DFT results

According to PBEsol, Al1 Sn1 Ti6 [P-3m1, #164] (2/2 SL) has a density of states within about 0.4 eV of the Fermi energy of 1.091 states/eV per atom, a shear modulus (VRH average) of 30.95 GPa, an E$_{VRH}$ of 85.73 GPa, a ν$_H$ of 0.385, an aggregate compressional wave velocity V$_P$ of 5.562 km s⁻¹ and a v$_t$ (polycrystal) of 2.404 km s⁻¹.

According to LDA, Ag2 Li1 P1 Sb1 Yb1 [P3m1, #156] (1/1 SL) has a density of states within about 0.4 eV of the Fermi energy of 0.163 states/eV per atom.

At the PBEsol level, Cr1 Nb5 [Cmmm, #65] shows a density of states within about 0.4 eV of the Fermi energy of 1.248 states/eV per atom.

At the LDA level, FeB-type TiB shows a density of states within about 0.4 eV of the Fermi energy of 0.567 states/eV per atom.

According to r2SCAN, Ag2 Hf1 Hg1 Li2 [Cm, #8] has a density of states within about 0.4 eV of the Fermi energy of 0.425 states/eV per atom.

According to vdW-DF-cx, MoPt2-type VPt2 [Immm] has a density of states within about 0.4 eV of the Fermi energy of 0.725 states/eV per atom.

According to r²SCAN-L, Fe1 Mn2 Ni1 [Cmmm, #65] has a density of states within about 0.4 eV of the Fermi energy of 1.323 states/eV per atom, a spin polarisation near the Fermi level of 21.14 % and a largest local spin magnetic moment μ$_{spin}$ of 1.226 μB.

At the rev-vdW-DF2 level, Cl1 I2 Zr1 [Ama2, #40] (remark: doubtful) shows a density of states within about 0.4 eV of the Fermi energy of 0.603 states/eV per atom.

At the PBEsol level, Ni1 Rh4 [I4/mmm, #139] shows a density of states within about 0.4 eV of the Fermi energy of 1.511 states/eV per atom.

At the r2SCAN level, Cu1 Mg2 Sr1 [Cmcm, #63] shows a density of states within about 0.4 eV of the Fermi energy of 0.518 states/eV per atom.

According to rev-vdW-DF2, Hf1 Se2 Te2 Zr1 [P-3m1, #164] (2/2 SL) has a density of states within about 0.4 eV of the Fermi energy of 0.273 states/eV per atom.

At the r2SCAN level, Ru2 Si1 V1 [Fm-3m, #225] (remark: not the ground state) shows a density of states within about 0.4 eV of the Fermi energy of 0.567 states/eV per atom, a spin polarisation near the Fermi level of 89.49 % and a largest local spin magnetic moment μ$_{spin}$ of 1.045 μB.

According to r2SCAN, TaTiCo6 [P4/nmm] (2 + 2 superlattice) (remark: doubtful) has a density of states within about 0.4 eV of the Fermi energy of 0.796 states/eV per atom, a spin polarisation near the Fermi level of -64.97 % and a largest local spin magnetic moment μ$_{spin}$ of 1.540 μB.

At the r2SCAN level, Hf1 N4 Sc2 Zr1 [P4/mmm, #123] (2/2 SL) shows a density of states within about 0.4 eV of the Fermi energy of 0.212 states/eV per atom.

At the r2SCAN level, Ag4 Au2 In1 Sn1 [P3m1, #156] (1/1 SL) shows a density of states within about 0.4 eV of the Fermi energy of 0.282 states/eV per atom.

According to LDA, As2 Ba1 Ni1 W1 [I-4m2, #119] has a density of states within about 0.4 eV of the Fermi energy of 0.710 states/eV per atom.

According to MS-PBEl, HfNb2N [P4/nmm] has a density of states within about 0.4 eV of the Fermi energy of 0.809 states/eV per atom.

At the r2SCAN level, Co3 Nb1 Ru1 Ta1 [P2/m, #10] (1/1 SL) shows a density of states within about 0.4 eV of the Fermi energy of 0.998 states/eV per atom, a spin polarisation near the Fermi level of -10.77 % and a largest local spin magnetic moment μ$_{spin}$ of 1.514 μB.

According to HSE06, Y2PdAl [Amm2] has a density of states within about 0.4 eV of the Fermi energy of 0.694 states/eV per atom.

According to mBEEF, Ni1 Rh1 Sb2 Sr1 [P4/nmm, #129] has a density of states within about 0.4 eV of the Fermi energy of 0.593 states/eV per atom.

At the PBEsol level, Fe3 Mn1 Ni1 Pd1 [Pm, #6] (remark: doubtful) shows a density of states within about 0.4 eV of the Fermi energy of 1.036 states/eV per atom, a spin polarisation near the Fermi level of -9.46 % and a largest local spin magnetic moment μ$_{spin}$ of 2.440 μB.

At the PBEsol level, Ga1 Pu1 Sn1 [P6/mmm, #191] (1/1 SL) shows a density of states within about 0.4 eV of the Fermi energy of 1.865 states/eV per atom, a spin polarisation near the Fermi level of 72.80 % and a largest local spin magnetic moment μ$_{spin}$ of 5.328 μB.

At the PBEsol level, ordered TiSe$_{0.5}$S$_{0.5}$ [P-6m2, #187] (3/3 SL) shows a density of states within about 0.4 eV of the Fermi energy of 0.587 states/eV per atom.

At the rev-vdW-DF2 level, Al3 Pt2 [P-3m1, #164] shows a density of states within about 0.4 eV of the Fermi energy of 0.184 states/eV per atom.